Calculated properties

rock-salt InN (space group Fm-3m), (001) surface, 11.6 Å film by PBE (remark: doubtful: it includes the strain energy of another functional's geometry) => surface energy 0.67 J/m²